First-principles data

[PBEsol] FePtNi (P3m1), +1.6% biaxial strain in the (11-20) plane: average DOS within approximately ±0.2 eV of the Fermi level = 0.878 states/eV per atom, mean Fermi velocity ⟨v_F⟩ = 3.958 10⁵ m/s, spin polarisation in the vicinity of the Fermi level = -58.49 %, maximum site-projected spin moment = 2.797 μB